Within DFT-r2SCAN, La2Cu3Zn5 in P-4m2 is found to have a volume-normalised absorption cross-section of a small spherical particle in water over 400–700 nm of 23 μm²/μm³ and a volume-normalised absorption cross-section of a small spherical particle in water over 700–1350 nm of 3.9 μm²/μm³.